According to RPBE//rev-vdW-DF2, HCOOH* decomposition to CHOH* and O* on the (211) face of iridium carrying 1.6 acetylacetonate groups per square nanometer (1.82 nm² cell, acac: acetylacetonate) (remark: the layer has a lower arrangement that the search missed; counts from the reactant's rearranged layer; the top may be too high, as its layer is in a higher form than the reactant's; the search may have missed a lower arrangement of the layer; any barrier to entering the layer is left out) has an E_TS − E(gas-phase reactant) of 0.55 eV.

At the LAK on r2SCAN geometries level, an In atom (bonded to 6 O; to 5 O without the defect; 3.70 Å from the defect) at an O vacancy (charge +2; the missing O was bonded to 4 In; nearest metals In at 2.2 Å, In at 2.4 Å, In at 2.7 Å, In at 2.7 Å and In at 3.3 Å) in amorphous In-Ga oxide (In:Ga = 3:1) (remark: such values missed their lab check, which had only other elements; a learned potential made the glass; includes a lasting rearrangement of the glass) shows a nuclear quadrupole interaction constant C_Q(¹¹⁵In) of 179 MHz.

According to optB86b-vdW on r2SCAN geometries, the point defect Re_{Nb} in hexagonal NbB2 (niobium diboride) (P6/mmm) (remark: not checked against measurements) has a Re impurity formation energy, referenced to bulk Re and bulk Nb of 2.94 eV.

According to HSE06 on r2SCAN geometries, a Ga atom (neighbours O at 1.85, 1.85 and 1.95 Å; H at 1.54 Å; nearest metal In at 2.95 Å; 1.54 Å from the defect) at an O vacancy holding one H (charge -1; as H on metal; the missing O was bonded to 1 In and 2 Ga; nearest metals In at 1.8 Å, Ga at 2.0 Å, Ga at 2.2 Å, Ga at 3.3 Å and Ga at 3.5 Å) in a-InGaO (In:Ga = 1:5) (remark: such values missed their lab check; a learned potential made the glass; metals trap two of the electrons, and in HSE06 such forms are almost never as stable as charge +1) has a ⁷¹Ga QCC (C_Q) of -28.0 MHz and an EFG asymmetry parameter η of 0.60.

At the HSE06 on r2SCAN geometries level, copper interstitial at the P-core 30-degree Shockley partial in cubic GaP (gallium phosphide) (F-43m) (Burgers vector 1/6⟨112⟩, line along ⟨110⟩, glide plane (111), core structure: glide set, with its core atoms paired along the line, one defect per 15.4 Å of line) (remark: the same calculation in r2SCAN missed its lab check in Si; includes the potential of a charged line, which depends on the cell) shows a defect–dislocation binding energy at E_F = E_V + 0.36 eV, positive for attraction of 0.03 eV and a defect–dislocation binding energy at E_F = E_V + 1.34 eV, positive for attraction of 1.83 eV.

According to HISS, the point defect Mo_{i} in GaAs (gallium arsenide) (μ_tot(q = +1) = 1 μB, μ_tot(q = 0) = 0 μB) (remark: from an extrapolated curve; such barriers missed their lab check, and real ones can be far lower) has a classical barrier to hole trapping by the defect in charge state 0, from configuration-coordinate curves of 1.51 eV.

According to r2SCAN+rVV10, ZrO2, antipolar o-phase (Pbca), Mg on 3.12% of cation sites, 1.56% of O sites vacant for charge compensation and another 3.12% of O sites vacant without compensation (fully relaxed Zr31MgO61 supercell, one special quasi-random structure) has a V/N_cation of 33.47 Å³.

According to HISS, a regular Si-Si bond with added H and Cl near the interface of SiO2 on Si0.75Ge0.25(001) strained to Si (Si0.75Ge0.25 side of interface 1, d = 1.6 Å) (remark: one site in one model; not checked against measurements) has an E_b relative to isolated H and Cl atoms (positive if bound), charge state q = 0 before and after binding of 3.74 eV, a binding energy (positive if bound) relative to a free H atom and a free Cl atom (Fermi level at the VBM of Si0.75Ge0.25) of 3.74 eV, a binding energy (positive if bound) relative to a free H atom and a free Cl atom (Fermi level at mid-gap of Si0.75Ge0.25) of 3.74 eV and a binding energy (positive if bound) relative to a free H atom and a free Cl atom (Fermi level at the CBM of Si0.75Ge0.25) of 3.74 eV.

At the B3LYP-D4/C-PCM level, the reaction of H3O⁺(aq) with the SiO2 model cluster Si(OH)F2-OSiH3 that hydrolyzes the Si–O bond (2 additional explicit water molecules, 1 M etchant, associative mechanism) (remark: this method missed its lab check; probably too high, as the hydronium must stay beside the bond) shows a free energy rise between the two structures that determine the ωB97M-V barrier (25 °C) of 82.4 kJ mol⁻¹.

According to transition-state theory on HSE06-D3(BJ)//r2SCAN+rVV10, the reaction H2(g) + CH3* → H* + CH4(g) (exchange with a surface group; the molecule's H atom bonds to the surface group's C atom, and the rest of the molecule stays on the surface) at a surface In atom on otherwise clean InP(111)A (2×2) (with an H-terminated P neighbour, 1.80 nm² supercell) (remark: not checked against measurements) has a log₁₀ of the rate of crossing the barrier from the gas, per free site, in s⁻¹, at p = 1 Torr and T = 400 °C of -5.9, a log₁₀ of the rate of crossing the barrier from the gas, per free site, in s⁻¹, at p = 1 Torr and T = 550 °C of -4.2 and a log₁₀ of the rate of crossing the barrier from the gas, per free site, in s⁻¹, at p = 1 Torr and T = 700 °C of -3.1.

At the RPBE//rev-vdW-DF2 level, the reaction Al(C2H5)2* → Al(C2H5)* + C2H5* on Al/Cu-terminated θ-CuAl2(101) (remark: this method puts whole depositions too far uphill) shows a reaction energy at infinite separation of the adsorbed species of -0.20 eV.

At the ωB97M(2) with measured sublimation enthalpies level, Ni(CH2CHCH2)2(g) + 3 N2H4(g) → Ni(s) + 6 HCN(g) + 8 H2(g) (remark: the same calculation in ωB97M-V missed its lab check) shows a change in enthalpy on reaction, ΔH, at 298 K of 4.60 eV.